LaNaOS (P4/nmm, tetragonal) by MACE-MPA-0 (machine-learned potential) -> lowest zone-center optical phonon frequency (negative if imaginary) 57.54 cm^-1
Si3GeSn2 (Imm2, orthorhombic), +3% uniaxial strain along [010], other dimensions held by PBEsol -> average DOS within approximately ±0.2 eV of the Fermi level 0.121 states/eV per atom, E_strained − E_unstrained 7.441 meV per atom, tension-positive uniaxial stress 3.101 GPa
VSnPtSe6 (P3m1, trigonal), +1% biaxial strain in the (0001) plane by r2SCAN -> average DOS within approximately ±0.2 eV of the Fermi level 0.358 states/eV per atom, spin polarization ratio near the Fermi energy 74.80 %, max. atomic spin moment ms 1.725 μB
YInF6 (P4/mmm, tetragonal), +1.5% biaxial strain in the (110) plane by GW (G0W0@PBEsol) -> calculated lowest direct bandgap 8.588 eV
GeSiCSn (Cm, monoclinic), +1.5% biaxial strain in the (100) plane by LDA -> mean atomic volume 18.5 Å3/atom
LaSn2 (Cmmm, orthorhombic) by MS2 -> calculated electronic band gap 0.00 eV
Zn2InGa3O8 (R-3m, rhombohedral), on the lattice of Zn2InAl3O8 by PBEsol (remark: doubtful) -> harmonic mean of the directional hole effective masses 2.564 m0
rock-salt TiN, +0.75% biaxial strain in the (001) plane by r²SCAN+rVV10 -> average DOS within approximately ±0.2 eV of the Fermi level 0.412 states/eV per atom, average Fermi velocity 7.232 10⁵ m/s, E_strained − E_unstrained 2.199 meV per atom, mean in-plane stress σ∥ (positive = tensile) 5.007 GPa
AuCuBr2 (P-4m2, tetragonal) by RPBE+D3 -> electron band mass 0.17 m0
BaZrIr6Si4 (P6/mmm, hexagonal) by PBEsol -> mean atomic volume 16.3 Å3/atom
Rb2SrPbBr6 (P21/c, monoclinic) by PBE -> lattice parameter a 11.63 angstrom, cell parameter along the b axis 8.093 angstrom, length of lattice vector c 8.490 angstrom, theoretical density 3.927 g cm⁻³, average nearest-neighbor distance ⟨dNN⟩ 3.140 angstrom, β (conventional cell) 90.48 °
Y2Sc2Al3N7 (R-3m, rhombohedral) by PET-OMat-S (machine-learned potential) -> mean atomic volume 11.1 Å3/atom